First-principles data

ωB97X-D3(BJ) gives the gas-phase reaction WO(CH3O)3Cl + CH3OH → WO(CH3O)4 + HCl an entropy of activation at 298 K with respect to the free reactants (singlet channel, 1 bar standard state) of -178.3 J/(mol K) and a zero-point energy correction to the activation enthalpy from separated reactants (singlet pathway) of -6.2 kJ/mol.